DFT results

When gaseous PF2Cl (name: chlorodifluorophosphine) is calculated with ωB97M-V//ωB97X-D3(BJ), the P 3p share of the extra electron's orbital in the relaxed anion is 76 %, the F 2p share of the extra electron's orbital in the relaxed anion is 13 %, the Cl 3p share of the extra electron's orbital in the relaxed anion is 10 % and the root-mean-square radius of the extra electron's orbital in the relaxed anion is 1.6 Å.
When gaseous PHMe (name: hydrido(methyl)phosphorus) is calculated with ωB97M-V//ωB97X-D3(BJ), the P 3p share of the extra electron's orbital in the relaxed anion is 94 % and the root-mean-square radius of the extra electron's orbital in the relaxed anion is 1.8 Å.